Simulation summary

According to HSE, F hopping between interstitial positions in quartz-type GeO2 (path: the lowest for long-range travel along one line, charge -1) (remark: not checked against measurements) has a migration energy of 0.37 eV. According to HSE, F_i in a-In-Ga-Zn-O (In:Ga:Zn = 5:1:6) (at a site where it rests at charge -1 as a fluoride ion, with F bonded to Ga at 1.98 Å, Zn at 2.10 Å, In at 2.60 Å, Fermi level at the conduction band minimum, against ½F2) (remark: a learned potential made the glass; not checked against measurements; one site in one model) has a formation energy at charge -1 of -2.83 eV. According to r2SCAN on r2SCAN+rVV10 geometries, the reaction Si-CH3 + CH3OH → Si-OCH3 + CH4 of one molecule with one Si-CH3 bond in organosilica glass (SiCOH) with Si:CH3 = 3:2 (model composition Si27C18O45H54) (single typical site: bond length 1.85 Å, Si under attack with 3 O and 1 C neighbors, departing C with 3 H and 1 Si neighbors and angles to the bond of 111°, 111° and 111°) (remark: the same calculation in r2SCAN+rVV10 missed its lab check on reaction energies; the glass is a bond-switching model) has a reaction energy (relative to the gas-phase molecule and pristine glass, by-product in the gas phase, negative if exothermic) of -1.21 eV. According to r²SCAN, an In atom (bonded to 5 O; 2.82 Å from the defect) at interstitial H (charge -1; as H on metal; nearest metals In at 2.0 Å, In at 2.0 Å, In at 2.6 Å, In at 2.8 Å and In at 3.4 Å) in In2O3 (amorphous) (remark: such values missed their lab check, which had only other elements; a learned potential made the glass; usually not the lowest form at this charge) has a C_Q(¹¹⁵In) of -295 MHz and a quadrupolar asymmetry parameter η_Q of 0.48. At the PBE0-D3(BJ)/SMD//B3LYP-D4 level, the aqueous cleavage of the Si-O bond of Si(OCH3)2(CH=CH2)-OCH3 by OH⁻ (plus 3 explicit H2O, etchant conc. 1 M, proceeding associatively) (remark: this method missed its lab check) shows a Gibbs free energy barrier at 25 °C (largest rise from the reactants or any preceding minimum) of 75.6 kJ/mol and a log10 of the per-bond transition state theory rate in s⁻¹ at 25 °C in 1 M etchant of -0.5. According to r²SCAN, a Zn atom (bonded to 4 O; 2.71 Å from the defect) at interstitial H (charge -1; as a hydroxyl; nearest metals In at 2.6 Å, Zn at 2.7 Å, In at 2.8 Å, Zn at 2.8 Å and Zn at 2.9 Å) in amorphous indium zinc oxide with an atomic In:Zn ratio of 1:2 (remark: not checked against measurements; a learned potential made the glass; metals trap two of the electrons, and in HSE06 such forms are almost never as stable as charge +1; includes a lasting rearrangement of the glass; without the cell's charged background, about 0.2 eV higher per unit of positive charge; with the core hole its sign may differ) has an initial-state Zn 1s core-level binding energy shift relative to the Zn average in the defect-free film of -0.65 eV and an initial-state Zn 1s core-level binding energy shift relative to the same atom in the defect-free structure of -0.13 eV. According to transition-state theory on optB88-vdW//r2SCAN+rVV10, bis(tert-butylimido)bis(dimethylamido)molybdenum adsorbed on a full inhibitor layer of butylphosphonic acid (bound by BuPO3H2 → PC4H10O3* + ½ H2; 5.6 per nm²), less one molecule per cell, on bare TiN(100) (1.78 nm² cell) (remark: not checked against measurements; with estimated vibrations) has a log10 k_des (k_des in s⁻¹) for desorption of the intact molecule at 150 °C of 8.4, a log10 k_des (k_des in s⁻¹) for desorption of the intact molecule at 250 °C of 10.6 and a log10 k_des (k_des in s⁻¹) for desorption of the intact molecule at 350 °C of 12.0. At the optB88-vdW//r2SCAN+rVV10 level, the reaction [C5H7O2]* + MoCl5 → Cl* + [C5H7O2]MoCl4 at a full inhibitor layer of acetylacetone (enol) (bound by Hacac + NH2* → C5H7O2* + NH3; 3.4 per nm²) on a-Si3N4 slab terminated by NH2 (4.3 nm⁻²) and NH (4.3 nm⁻²) (supercell area of 1.16 nm²) (remark: not checked against measurements; a higher saddle may lie on the way; from a constrained structure, not a true saddle; its edge-sharing tetrahedra may be unusually reactive; one patch of a glass that a learned potential made; the slab has a lower form) shows a transition-state energy referenced to the reactants at infinite separation of 2.43 eV and a ΔE‡ (from the adsorbed state) of 3.97 eV. At the r²SCAN level, cubic zinc-blende AlN with 8.33% of the cations substituted by Zn and 8.33% by Hf (zero pressure, one Al40Zn4Hf4N48 SQS) (remark: not checked against measurements) shows a lattice parameter a of 4.436 Å. At the PBEsol ΔSCF on r2SCAN+rVV10 geometries level, an S atom (bonded to H and C, and to Co of the surface) of intact adsorbed BuSH on adsorbate-free CoSi2(111) cut to expose an intact Si-Co-Si sandwich layer (adsorbed at a surface density of 0.91 × 10¹⁴ per cm²) (remark: not checked against measurements) shows a core-level S 2p3/2 binding-energy shift (relative to S bonded to H and C in gaseous BuSH, after adding the adsorbate-free surface's work function) of -0.34 eV. According to rev-vdW-DF2//r2SCAN+rVV10, the etch step (*Ge)(*GeH)2GeH + HF(g) + H2O(g) → (*Ge)(*GeH)GeHF + *GeH2 + H2O(g) (HF breaking the Ge-Ge chain bond, with H2O as the proton's relay) on (110)-oriented germanium in which every top surface atom carries one H atom (in-plane cell area of 1.36 nm²) (remark: r2SCAN+rVV10 missed its lab check on barriers; a lower path may exist) has an intrinsic activation barrier (referenced to the adsorbed reactants) of 1.96 eV, a ΔE‡ measured from the separated reactants of 1.31 eV and an energy barrier for the back reaction from the adsorbed product complex of 0.97 eV. At the DD-PBE0 on HSE06 geometries level, Si on C's site next to a vacancy of C in 4H-SiC (P63mc) (4H polytype, charge -1, spin 1/2, on the quasi-cubic site of C and the quasi-cubic site of C, about C1 symmetry, nucleus: Si with 3 C at 1.90 to 1.97 Å, with the most spin) (remark: the isotropic part lacks core polarization) shows an isotropic ²⁹Si hyperfine parameter A_iso of -372 MHz and an axial component b of the ²⁹Si hyperfine tensor (A∥ = a + 2b) of -29.0 MHz. According to harmonic transition-state theory on rev-vdW-DF2, the reaction RhH(PF3)3(a) → Rh(PF3)3(a) + H(a) on RhSi(011) in the MnP structure with Si termination (axes b < a < c) (remark: this method missed its lab check on barriers) has a log10(k_1/s⁻¹), forward step, T = 200 °C of 13.0, a log10(k_1/s⁻¹), forward step, T = 300 °C of 13.0, a log10(k_1/s⁻¹), forward step, T = 400 °C of 13.1 and a log10 k_b (s⁻¹ per site, unit coverages) at 300 °C of 10.6. At the r²SCAN level, an O_{i} center in cubic diamond (C) (lowest-energy structure on the migration pathway) (remark: this method missed its lab check) shows a lowest principal value of the force dipole tensor at defect charge q = 0 (positive when it dilates the crystal) of 7.2 eV, a P_2 (q = 0), elastic dipole tensor eigenvalue with P_1 ≤ P_2 ≤ P_3 (positive for expansion) of 10.4 eV and a highest principal component of the elastic dipole tensor, P_max (charge state 0, positive for expansion of the host) of 67.1 eV. At the PBEsol ΔSCF on HSE06 geometries level, an O atom (bonded to 3 Hf at 2.02 to 2.08 Å; 1.3 Å into the amorphous HfO2 from the interface) in a stack of amorphous HfO2 on amorphous SiO2 (remark: atoms' shifts narrowly missed their lab check; one small model of the interface) shows an O 1s core-level shift with respect to the mean binding energy in the a-HfO2 interior of 0.02 eV, an O 1s BE shift due to initial-state effects, relative to the average BE inside the a-HfO2 layer of -0.16 eV and a final-state screening component of the O 1s XPS shift from the mean line in the bulk-like region of the amorphous HfO2 of 0.18 eV. At the RPBE on rescaled r2SCAN geometries level, P trapped at a vacancy of Ni in NiAl (Pm-3m) (P next to 8 Al and 6 Ni) (remark: not checked against measurements) shows a binding energy E_b between the vacancy and the P interstitial (zero-point vibrations omitted, positive if binding is favourable) of 2.72 eV and a trapping energy of interstitial phosphorus at the vacancy (positive if trapping is favourable, including r2SCAN zero-point energy) of 2.76 eV.